G0W0 from PBE gives tetragonal BiCuOSe (P4/nmm, No. 129) (geometry: r2SCAN) a calculated band gap of 1.02 eV. When it is measured, the band gap is 0.8 eV (ZrCuSiAs type).

r²SCAN predicts that Y4PtSn8 (Pmm2) has a field gradient Vzz (Pt) of -1.90 ×10²¹ V/m² and a field gradient's asymmetry (Pt) of 0.91.

r²SCAN predicts that cubic BaAuGe (P213, No. 198) has a quadrupole coupling size (Au) of 507 MHz, a highest NQR line (Au) of 254 MHz, a field gradient Vzz (Ge) of -1.60 ×10²¹ V/m², a quadrupole coupling size (Ge) of 7.56 MHz and a highest NQR line (Ge) of 1.26 MHz.

r²SCAN predicts that Na2YOsO6 (P21/c) has a field gradient Vzz (Os) of -4.03 ×10²¹ V/m², a field gradient's asymmetry (Os) of 0.49, a quadrupole coupling size (Os) of 83.9 MHz and a highest NQR line (Os) of 43.6 MHz.

r²SCAN+rVV10 predicts that a Pd(110) contact to 1L ZrS3 (remark: the sheet didn't stay whole) has a change of vacuum level on adding the sheet of 0.165 eV.

HSE06 + spin-orbit coupling predicts that n-type carriers in high-pressure orthorhombic FeP4 has a highest power factor over relaxation time (300 K) of 15 ×10¹⁰ W/(m K² s), a highest power factor over relaxation time (600 K) of 47 ×10¹⁰ W/(m K² s) and a highest power factor over relaxation time (900 K) of 75 ×10¹⁰ W/(m K² s).

r²SCAN+rVV10 gives monoclinic PaOBr (P2/m, No. 10) a nearest neighbours (Pa–O) of 2.26 Å and a nearest neighbours (Pa–Br) of 3.07 Å.

r²SCAN predicts that tetragonal Ba2PtAg3In4 (P-4m2, No. 115) has a field gradient Vzz (Pt) of 15.1 ×10²¹ V/m² and a field gradient's asymmetry (Pt) of 0.00.

r²SCAN predicts that CaLa2Ru (C2/m) has a states at Fermi level of 0.62 per eV per atom and an unenhanced Sommerfeld coefficient of 5.88 mJ/(mol K²).

r²SCAN+rVV10 with HSE06 band edges predicts that monolayer BiOI on Ta(100) (remark: the sheet didn't stay whole; this method failed a lab check: a barrier's change between two contacts, against spectra) has an electron barrier of -0.282 eV.

r²SCAN gives PtF4 (Fdd2) an electron polaron mass of 9.0 m_e.

r²SCAN+rVV10 with HSE06 band edges predicts that germanium-site manganese in cubic Sc2GeSe4 (Fd-3m, No. 227) (at the allowed chemical potentials that minimize its formation energy) (remark: Its formation energy is below zero at every Fermi level, so either the crystal takes up this defect in bulk, or a competing phase that would limit it isn't listed) has a formation energy with Fermi level at valence band top (charge 0) of -0.56 eV.

HSE06 + spin-orbit coupling predicts that p-type conduction in orthorhombic SrLu2O4 (Cmcm, No. 63) has a Seebeck coefficient at 600 K (doping 1e+18 per cm³) of 748 μV/K, a Seebeck coefficient at 600 K (doping 1e+19 per cm³) of 550 μV/K, a Seebeck coefficient at 600 K (doping 1e+20 per cm³) of 353 μV/K and a Seebeck coefficient at 600 K (doping 1e+21 per cm³) of 168 μV/K.

HSE predicts that orthorhombic Sr4SbSe2 (Cmcm, No. 63) has a calculated least direct gap of 0.67 eV and a calculated band gap with spin-orbit coupling of 0.63 eV.

r²SCAN+rVV10 with HSE06 band edges gives O vacancy in Ba5P2O2 (Ima2) (site 4a at 0 0 0.4) a transition level above valence band (+2/+1) of 0.52 eV, a transition level below conduction band (+2/+1) of 1.34 eV, a transition level above valence band (+1/0) of 1.49 eV, a transition level below conduction band (+1/0) of 0.38 eV and a transition level below conduction band (0/-1) of 0.11 eV.

r²SCAN predicts that tetragonal Nb2Ir2InBi (I-42d, No. 122) has a quadrupole coupling size (Ir) of 238 MHz and a highest NQR line (Ir) of 134 MHz.